Simulation summary

[WC] ordered In0.5Ga1.5AlAsN2 (Cm): volume per atom = 15 Å3/atom